MgY<sub>4</sub>ScRu<sub>2</sub> in R-3m, #166
functional: DFT-PBEsol
calculated energy band gap: 0.00 eV